Simulation summary

* Zr4C3N in R-3m, S substituting for N, 1 in 4: PBEsol D(E) averaged from about 0.4 eV below to about 0.4 eV above EF 0.194 states/eV per atom
* monoclinic HfZrS2Te2 in Pm, no. 6, sheet, number of layers: 1: r²SCAN computed energy band gap 0.00 eV
* indium(III) nitride, (10-10) film, around 12 angstroms thick, outermost indium swapped out for gallium: r²SCAN ionization energy 5.59 eV
* orthorhombic ordered WGe0.5Si1.5 in Cmmm, no. 65, Nb substituting for W (NbW) (next to 10 Si), sublattice concentration 1/8: PBE D(E) averaged from about 0.4 eV below to about 0.4 eV above EF 0.202 states/eV per atom
* romarchite (stannous oxide), P substituting for O (PO), sublattice concentration 1/16: SevenNet-l3i5 (machine-learned potential) (remark: doubtful: it includes the strain energy of another functional's geometry) substitution energy E_sub 3.73 eV
* Ga4AlP3Sb2 in Cm: PET-OMAD-S+D3(BJ) (machine-learned potential) bulk modulus K 70 GPa
* δ-H4NBr, (110) facet, slab thickness = 5.6 Å: PBE+D3 computed Eg^dir 4.146 eV
* trigonal TaSiC2 in P3m1, no. 156, Nb substituting for Ta (NbTa) (site 1 of 2), sublattice concentration 1/8: PBE length of lattice vector a 3.221 angstrom, lattice parameter c 11.02 angstrom, average of the 4 shortest interatomic distances from the doping site 2.092 angstrom, lattice volume change on a per-atom basis -0.015 %
* aluminium arsenide, (110) film, ~12 Å thick: PBE0@PBE computed energy band gap 2.33 eV
* MnP-type WP in Pnma, (001) surface, 6.2 Å film: r²SCAN mean NN distance 2.449 angstrom, film thickness t from the outermost nuclear positions 5.243 angstrom, minimum interatomic distance 2.440 angstrom
* cubic ordered Sn0.125Si0.375Ge0.5 in P-43m, no. 215: PBEsol computed maximum bandgap in the neighbourhood of the Fermi energy 0.214 eV, computed ε(lowest unoccupied) − ε(highest occupied) 0.214 eV
* fluorite calcium difluoride: PBEsol length of lattice vector a 5.418 angstrom; vs lab value: a = 5.45 Å
* cubic silver tetrathioarsenate in P-43m, no. 215, Si substituting for As (SiAs), sublattice concentration 1/4: PET-MAD-S 1.6 (machine-learned potential) substitution energy E_sub -2.10 eV
* monoclinic Cd4TeSSe2 in Cm, no. 8: PBE+D3(BJ) (remark: doubtful: it includes the strain energy of another functional's geometry) mixing energy relative to Cd2SSe and Cd2TeSe in the Cm structure 11.89 meV/atom
* α-trilithium nitride, (10-10) facet, slab thickness = 18.8 Å: r²SCAN (remark: doubtful: the cell may not be fully relaxed) computed energy band gap 1.19 eV; vs lab value: bulk Li3N (P6/mmm): band gap 2.2 eV (300 K)
* SrBe3O4 in P-62c, neutral O vacancy (5-fold site), 48-atom cell, from the pure elements: LDA (remark: doubtful: it includes the strain energy of another functional's geometry) formation energy E_f 7.50 eV